Simulation summary

Crystal & Space group & Theory & Bulk modulus B [GPa] \\
\hline
Ca$_2$SrGeS$_4$ & Cm & r²SCAN & 49 \\